Simulation summary

| Crystal | Space group | System | Functional | Remark | Result |
|---|---|---|---|---|---|
| MgPt2Ni | P4/mmm | no spin | HSEsol | doubtful: it includes the strain energy of another functional's geometry | energy relative to the ferromagnetic start 538.3 meV per Ni atom |
| Pr2GeBr2 | P-3m1 | - | rev-vdW-DF2 | - | formation energy -1.57 eV/atom |
| Sr3Sc4O9 | R3 | - | r2SCAN meta-GGA | - | mean electron effective mass 0.78 m_e |
| C4H6N4O3Se2 | P-1 | - | rVV10 | doubtful | hole mass (harmonic mean over directions) 5.418 m_e |